Task: estimate the DFT (PBEsol) result for tetragonal TiVO4 (P-42_1m) (uniaxially strained by -3% along [001]).
Answer: atomic volume 9.9 A^3/atom